the aqueous cleavage of the Ge-Ge bond of Ge(OH)-Ge at a corner of a ten-atom cage cut from germanium and capped with H, as on a (111) face (a cluster model of germanium) by HF2⁻ (3 further explicit waters, etchant at 1 mol/L, associative path) was studied in LC-ωPBE-D3(BJ)/SMD//B3LYP-D4 (remark: this method missed its lab check; the change with temperature is unreliable; ωB97M-V's barriers for Ge and SiGe are far above those from measured etch rates), where its log10 of the pseudo-first-order Eyring rate constant per bond in s⁻¹ at 80 °C and 1 mol/L etchant equals -12.2. Within ωB97M-V/C-PCM//B3LYP-D4, Si–Si bond cleavage in the SiGe cluster model SiF3-Si(GeH3)3 by OH⁻ in aqueous solution (3 additional explicit water molecules, 1 M etchant, associative mechanism) (remark: this method missed its lab check; the change with temperature is unreliable) is found to have a log10 of the pseudo-first-order Eyring rate constant per bond in s⁻¹ at 80 °C and 1 mol/L etchant of 5.3. Within PBE0-D3(BJ)/SMD//B3LYP-D4, aqueous W-O scission with HF2⁻ as the etching species (WO2(OH)-OWO2OH cluster for WO3) (+1 explicit H₂O, etchant 1 mol/L, metal coordinates the incoming group first) (remark: this method missed its lab check; the change with temperature is unreliable; the metal has fewer neighbors than in many solids, so may react far more easily than its film; the metal may hold too few waters; with so few waters the barrier may be far off; ωB97M-V's barriers on metals are below measured ones; forms with a further bridge, which can be much lower, were left out) is found to have a log10 of the pseudo-first-order Eyring rate constant per bond in s⁻¹ at 80 °C and 1 mol/L etchant of 7.2. Within DLPNO-CCSD(T)/CBS//B3LYP-D4 plus ωB97M-V/SMD solvation, F⁻ attack on a GeH2(SiH3)-OH cluster representing SiGe with Ge–O bond rupture in aqueous medium (3 additional explicit water molecules, 1 M etchant, associative mechanism) (remark: this method missed its lab check; rough, as its top isn't a saddle) is found to have a log10 of the pseudo-first-order Eyring rate constant per bond in s⁻¹ at 25 °C and 1 mol/L etchant of -3.5. the aqueous cleavage of the In-O bond of In(OH)2(H2O)-OIn(OH)2(H2O) (a cluster model of In2O3) by acid hydrolysis with H3O⁺ (3 further explicit waters, etchant at 1 mol/L, hydrolysis) was studied in LC-ωPBE-D3(BJ)/SMD//B3LYP-D4 (remark: this method missed its lab check; the change with temperature is unreliable; the metal has fewer neighbors than in many solids, so may react far more easily than its film; the metal may hold too few waters; ωB97M-V's barriers on metals are below measured ones; forms with a further bridge, which can be much lower, were left out), where its log10 of the pseudo-first-order Eyring rate constant per bond in s⁻¹ at 80 °C and 1 mol/L etchant equals 6.3 and its log10 of the pseudo-first-order Eyring rate constant per bond in s⁻¹ at 160 °C and 1 mol/L etchant equals 7.7. Within LC-ωPBE-D3(BJ)/SMD//B3LYP-D4, the oxidative attack of H2SO5 on the Si–Si bond of SiH2(SiH3)–SiH3 (a cluster representing silicon) in water (+3 explicit H2O, [preassociated etchant] = 1 M, one-step oxidation) (remark: this method missed its lab check; the change with temperature is unreliable) is found to have a lg(k/s⁻¹) per bond from Eyring theory at 80 °C and c(preassociated etchant) = 1 mol/L of -10.5 and a lg(k/s⁻¹) per bond from Eyring theory at 130 °C and c(preassociated etchant) = 1 mol/L of -8.8. Within PBE0-D3(BJ)/SMD//B3LYP-D4, Si–O bond cleavage in Si(OH)3-OH via acid hydrolysis with H3O⁺ in water (1 extra explicit H2O, 1 M etchant, associative mechanism) (remark: this method missed its lab check; the change with temperature is unreliable; with so few waters the barrier may be far off) is found to have a log10 of the pseudo-first-order Eyring rate constant per bond in s⁻¹ at 80 °C and 1 mol/L etchant of 2.7 and a log10 of the pseudo-first-order Eyring rate constant per bond in s⁻¹ at 160 °C and 1 mol/L etchant of 3.2. the SiH2(SiH3)-SiH3 + HO2⁻ reaction in water (Si–Si bond oxidation, silicon cluster model) (4 extra explicit H2O, [etchant] = 1 M, multistep oxidation pathway) was studied in LC-ωPBE-D3(BJ)/SMD//B3LYP-D4 (remark: this method missed its lab check; the change with temperature is unreliable), where its log10 of the pseudo-first-order Eyring rate constant per bond in s⁻¹ at 80 °C and 1 mol/L etchant equals 0.8. the aqueous reaction of HF with Si(NH2)2(OH)–NHSiH3 (a molecular model of silicon nitride) to cleave the Si–N linkage (no further explicit solvent waters, etchant at 1 M, associative pathway) was studied in PBE0-D3(BJ)/SMD//B3LYP-D4 (remark: this method missed its lab check; the change with temperature is unreliable; probably overstates the barrier, as another protonated group would leave first; ωB97M-V's Si-N barriers are far below those from measured etch rates), where its log10 of the pseudo-first-order Eyring rate constant per bond in s⁻¹ at 80 °C and 1 mol/L etchant equals -2.9. Within ωB97M-V/C-PCM//B3LYP-D4, the aqueous cleavage of the Si-F bond of Si(OH)3-F by OH⁻ (4 further explicit waters, etchant at 1 mol/L, associative path) (remark: this method missed its lab check; the change with temperature is unreliable) is found to have a log10 of the pseudo-first-order Eyring rate constant per bond in s⁻¹ at 80 °C and 1 mol/L etchant of 6.8. the aqueous cleavage of the Si-O bond of Si(NH2)2(OH)-OSiH3 (a cluster model of silicon oxynitride) by HO2⁻ (keeping its O-O bond) (3 additional explicit water molecules, 1 M etchant, associative mechanism) was studied in PBE0-D3(BJ)/SMD//B3LYP-D4 (remark: this method missed its lab check; the change with temperature is unreliable; probably overstates the barrier, as another protonated group would leave first), where its log10 of the pseudo-first-order Eyring rate constant per bond in s⁻¹ at 80 °C and 1 mol/L etchant equals 3.5. the aqueous cleavage of the Si-H bond of SiH(CH3)2-H (a cluster model of hydrogen-rich SiC or SiCO) by HF (adduct-free direct pathway, 1 M etchant, 3 added explicit waters) was studied in DLPNO-CCSD(T)/CBS//B3LYP-D4 plus ωB97M-V/SMD solvation (remark: this method missed its lab check; the change with temperature is unreliable), where its log10 of the pseudo-first-order Eyring rate constant per bond in s⁻¹ at 80 °C and 1 mol/L etchant equals -6.4. the aqueous oxidation of the Si-H bond of Si-H at a corner of a ten-atom cage cut from silicon and capped with H, as on a (111) face (a cluster model of silicon) by H2O2 with HF (+3 explicit H2O, [preassociated etchant] = 1 M, one-step oxidation) was studied in r2SCAN-D4/SMD//B3LYP-D4 (remark: this method missed its lab check; the change with temperature is unreliable), where its lg(k/s⁻¹) per bond from Eyring theory at 80 °C and c(preassociated etchant) = 1 mol/L equals -3.9. H3PO4-mediated Si–O bond scission in aqueous SiF3-OAl(OH)2(H2O) (a molecular model of aluminum silicate) (3 additional explicit water molecules, 1 M etchant, associative mechanism) was studied in PBE0-D3(BJ)/SMD//B3LYP-D4 (remark: this method missed its lab check; the change with temperature is unreliable; the metal has fewer neighbors than in many solids, so may react far more easily than its film; the metal may hold too few waters; forms with a further bridge, which can be much lower, were left out), where its log10 of the pseudo-first-order Eyring rate constant per bond in s⁻¹ at 80 °C and 1 mol/L etchant equals 6.5 and its log10 of the pseudo-first-order Eyring rate constant per bond in s⁻¹ at 160 °C and 1 mol/L etchant equals 6.4. Within LC-ωPBE-D3(BJ)/SMD//B3LYP-D4, HF2⁻-induced Si–Si cleavage of Si(OH)3-SiH2F in water (cluster model for Si) (3 additional explicit water molecules, 1 M etchant, associative mechanism) (remark: this method missed its lab check; the change with temperature is unreliable) is found to have a log10 of the pseudo-first-order Eyring rate constant per bond in s⁻¹ at 80 °C and 1 mol/L etchant of -0.7. Within DLPNO-CCSD(T)/CBS//B3LYP-D4 plus ωB97M-V/SMD solvation, aqueous-phase Si–H scission by OH⁻ in the Si(SiH3)3-H cluster model of Si (2 additional explicit water molecules, 1 M etchant, associative mechanism) (remark: this method missed its lab check; the change with temperature is unreliable) is found to have a log10 of the pseudo-first-order Eyring rate constant per bond in s⁻¹ at 80 °C and 1 mol/L etchant of 0.3. the aqueous cleavage of the Zr-N bond of Zr(OH)3-NHZr(OH)3 (a cluster model of the oxidised surface of a nitride of Zr) by HF2⁻ (3 further explicit waters, etchant at 1 mol/L, a path on which the metal first binds the new group) was studied in LC-ωPBE-D3(BJ)/SMD//B3LYP-D4 (remark: this method missed its lab check; the change with temperature is unreliable; the metal has fewer neighbors than in many solids, so may react far more easily than its film; the metal may hold too few waters; ωB97M-V's barriers on metals are below measured ones; forms with a further bridge, which can be much lower, were left out), where its log10 of the pseudo-first-order Eyring rate constant per bond in s⁻¹ at 80 °C and 1 mol/L etchant equals 2.3. Within r2SCAN-D4/SMD//B3LYP-D4, the aqueous cleavage of the Zr-N bond of Zr(OH)3-NHZr(OH)3 (a cluster model of the oxidised surface of a nitride of Zr) by H2O2 (keeping its O-O bond) (3 further explicit waters, etchant at 1 mol/L, a path on which the metal first binds the new group) (remark: this method missed its lab check; the change with temperature is unreliable; the metal has fewer neighbors than in many solids, so may react far more easily than its film; the metal may hold too few waters; ωB97M-V's barriers on metals are below measured ones; forms with a further bridge, which can be much lower, were left out) is found to have a log10 of the pseudo-first-order Eyring rate constant per bond in s⁻¹ at 80 °C and 1 mol/L etchant of 5.1. the Si(NH2)2–NH linkage (Si–N) in the cyclic silicon nitride cluster Si(NH2)2NH(SiH2NH)3 cleaved by HF together with H3O⁺ in aqueous solution (explicit solvation by 3 extra waters, 1 molar etchant in preassociated form, associative channel) was studied in r2SCAN-D4/SMD//B3LYP-D4 (remark: this method missed its lab check; the change with temperature is unreliable; another path, with a much lower barrier, may be taken instead; ωB97M-V's Si-N barriers are far below those from measured etch rates), where its lg(k/s⁻¹) per bond from Eyring theory at 80 °C and c(preassociated etchant) = 1 mol/L equals 6.8. Within LC-ωPBE-D3(BJ)/SMD//B3LYP-D4, the aqueous cleavage of the Si-O bond of SiF3-OAl(OH)3⁻ (a cluster model of a silicate of Al) by water (associative route in pure H₂O, 3 explicit waters in addition to the reactants) (remark: this method missed its lab check; the change with temperature is unreliable; the metal has fewer neighbors than in many solids, so may react far more easily than its film; the metal may hold too few waters; forms with a further bridge, which can be much lower, were left out) is found to have a base-10 logarithm of the per-bond Eyring rate (s⁻¹) in neat water at 80 °C of 3.8 and a base-10 logarithm of the per-bond Eyring rate (s⁻¹) in neat water at 160 °C of 3.5. Si–N bond cleavage in Si(NH2)3-NH2 (silicon nitride cluster model) via acid hydrolysis with aqueous H3O⁺ (6 additional explicit water molecules, 1 M etchant, associative mechanism) was studied in PBE0-D3(BJ)/SMD//B3LYP-D4 (remark: this method missed its lab check; the change with temperature is unreliable; ωB97M-V's Si-N barriers are far below those from measured etch rates), where its log10 of the pseudo-first-order Eyring rate constant per bond in s⁻¹ at 80 °C and 1 mol/L etchant equals 7.2 and its log10 of the pseudo-first-order Eyring rate constant per bond in s⁻¹ at 160 °C and 1 mol/L etchant equals 8.7. Within LC-ωPBE-D3(BJ)/SMD//B3LYP-D4, Ge–Ge bond oxidation in GeH(GeH3)(OH)-GeH3 (a germanium cluster model) by H2SO5 in aqueous solution (stepwise oxidation mechanism, with 3 additional explicit waters, etchant as a preformed complex at 1 M) (remark: this method missed its lab check; the change with temperature is unreliable; B3LYP-D4 and ωB97M-V disagree, so the saddle may be misplaced; ωB97M-V's barriers for Ge and SiGe are far above those from measured etch rates) is found to have a lg(k/s⁻¹) per bond from Eyring theory at 80 °C and c(preassociated etchant) = 1 mol/L of -7.0 and a lg(k/s⁻¹) per bond from Eyring theory at 130 °C and c(preassociated etchant) = 1 mol/L of -5.6. the aqueous cleavage of the Si-O bond of Si(CH=CH2)(CH3)2-OSiH3 (a cluster model of a silylated oxide or low-k film) by water (helped by H3PO4) (3 further explicit waters, etchant at 1 mol/L, associative path) was studied in LC-ωPBE-D3(BJ)/SMD//B3LYP-D4 (remark: this method missed its lab check; the change with temperature is unreliable), where its log10 of the pseudo-first-order Eyring rate constant per bond in s⁻¹ at 80 °C and 1 mol/L etchant equals -3.7 and its log10 of the pseudo-first-order Eyring rate constant per bond in s⁻¹ at 160 °C and 1 mol/L etchant equals -2.5. aqueous Mo-O scission with the HF/H3O⁺ pair as the etchant (MoO2(OH)-OMoO2OH cluster for MoO3) (microsolvated by 3 additional H2O, c(preassociated etchant) = 1 mol/L, entering ligand first adds to the metal center) was studied in PBE0-D3(BJ)/SMD//B3LYP-D4 (remark: this method missed its lab check; the change with temperature is unreliable; rough, as its top isn't a saddle; the metal has fewer neighbors than in many solids, so may react far more easily than its film; the metal may hold too few waters; ωB97M-V's barriers on metals are below measured ones; forms with a further bridge, which can be much lower, were left out), where its lg(k/s⁻¹) per bond from Eyring theory at 80 °C and c(preassociated etchant) = 1 mol/L equals 4.9.